DFT results

Formula; Space group; System; Theory; Remark; Result; experiment
YSc₂Ni₃; P4/mmm; -; LDA; -; density of states N(E) averaged over approximately EF ± 0.2 eV 0.699 states/eV per atom; -
LaCo2; P6/mmm; Lu substituting for La, 1 in 8; PET-OMat-S (machine-learned potential); -; substitution energy -0.2 eV; -
W2As3; C2/m; Ni substituting for W (6-fold site), 1 in 12; r²SCAN+rVV10; doubtful: it includes the strain energy of another functional's geometry; substitution energy 0.6 eV; -
Li4Sc3InTe8; C2/m; -; HISS+SOC; -; calculated Eg 0.5 eV; -
ordered Mg₀.₅Zn₀.₅O; P-42₁m; neutral magnesium vacancy defect (Vac_Mg) (site 2 of 2), supercell size: 32 atoms; r²SCAN+D3(BJ); -; "calculated largest eigenvalue gap in the neighborhood of the Fermi level 1.816 eV; calculated ε(lowest unoccupied) − ε(highest occupied) 0.224 eV"; Mg0.5Zn0.5O (alloy): band gap 4.5 eV (film, metastable solid solution)
SrRh₂O₆(11-20); P-31m; d_slab = 7.8 Å; HSE06; doubtful: the cells may be in different spin or electronic states, so their differences needn't come from the stated change; conduction band minimum below the vacuum level 5.8 eV; -
VPt₄; C2/m; substitutional manganese impurity at the vanadium site (Mn_V), 1-in-6 replacement; PET-OMat-S (machine-learned potential); -; substitution energy 0.9 eV; -
Mg8Rh2Au; C2/m; (001) surface, 12.4 Å film; LDA; doubtful: it includes the strain energy of another functional's geometry; E_surf 1.4 J m⁻²; -